BiSbTe3 (Immm), (100) surface, 9.1 Å film / PBE / mean distance to the nearest neighbour: 2.911 Å / distance between the film's outermost nuclei: 8.354 Å / shortest distance between two atoms: 2.772 Å